DFT results

According to r2SCAN+rVV10, the reaction GeCl2(g) → GeCl2* (addition to dangling bonds; the Ge atom bridges the two sites) at the two atoms of one dimer (bare Si and bare Si) on otherwise H-terminated Si(001)-(2×1) (in-plane supercell area 2.36 nm²) has a difference in zero-point energy between the transition state and the adsorbed state of -0.02 eV, a ZPE correction to the transition state energy, referenced to the separated reactants of 0.02 eV and a ΔZPE of reaction (separated reactants → product) of 0.05 eV. According to r2SCAN+rVV10, the reaction N-H* + Si2Cl6 → N-Si(SiCl3)Cl2* + HCl (first ligand exchange; SiCl3 = trichlorosilyl) on α-cristobalite SiO2(101) with 4.9 NH2 per nm² (1.63 nm² cell) (remark: the surface is metastable, as it has a lower form) has a difference in zero-point energy between the transition state and the adsorbed state of -0.11 eV, a ZPE correction to the transition state energy, referenced to the separated reactants of -0.03 eV, a ZPE(adsorbed state before reaction) − ZPE(separated reactants) of 0.08 eV and a ΔZPE of reaction (separated reactants → separated products) of -0.13 eV. According to r2SCAN+rVV10, the reaction Ge2H6(g) → Ge2H5* + H* (dissociative adsorption; Ge2H5 goes to the Ge atom and H to the Si atom) at the two atoms of one dimer (bare Si and bare Ge) on clean Si(001)-2×1 (2.36 nm² cell) has a difference in zero-point energy between the transition state and the adsorbed state of -0.03 eV, a ZPE correction to the transition state energy, referenced to the separated reactants of -0.02 eV, a ZPE(adsorbed state before reaction) − ZPE(separated reactants) of 0.01 eV and a ΔZPE of reaction (separated reactants → product) of 0.02 eV. At the r2SCAN+rVV10 level, the reaction AsH2C(CH3)3(g) → AsHC(CH3)3* + H* (dissociative adsorption) at the two atoms of one dimer (bare Ge and bare Ge) on bare germanium (001) wafer surface, 2×1 reconstructed (in-plane supercell area 2.56 nm²) shows a difference in zero-point energy between the transition state and the adsorbed state of -0.08 eV, a ZPE correction to the transition state energy, referenced to the separated reactants of -0.06 eV, a ZPE(adsorbed state before reaction) − ZPE(separated reactants) of 0.02 eV and a ΔZPE of reaction (separated reactants → product) of 0.01 eV. According to r2SCAN+rVV10, the reaction N-H* + InMe3 → N-InMe2* + CH4 (first ligand exchange) on β-Si₃N₄(0001) terminated with 6.0 NH₂ and 6.0 NH groups per nm² (in-plane supercell area 1.50 nm²) has a difference in zero-point energy between the transition state and the adsorbed state of -0.14 eV, a ZPE correction to the transition state energy, referenced to the separated reactants of -0.06 eV, a ZPE(adsorbed state before reaction) − ZPE(separated reactants) of 0.07 eV and a ΔZPE of reaction (separated reactants → separated products) of 0.01 eV.